formula; space group; functional; remark; ρab (phonon-limited, 300 K) [μΩ cm]; phonon-limited resistivity along the c axis at 300 K [μΩ cm]; EPC constant λ; electron mean free path at 300 K [nm]
Ti₄C₂GeSn; P6̄m2; DFT-r2SCAN; -; 15.37; 64.42; 0.335; 7.589
BaSi₂; P6₃mc; DFT-PBEsol; doubtful; 59.28; 62.91; 0.185; 10.66
VTa₂Mo; P4/mmm; DFT-r2SCAN; -; 15.36; 15.68; 0.824; 3.937
Ti₄AuAsO₂; P6̄m2; DFT-r2SCAN; -; 102.1; 200.1; 0.820; 2.406